SiGe2N4 (No. 122), (001)-plane biaxial strain: -0.5% by PBEsol => average volume per atom 11 Å^3/atom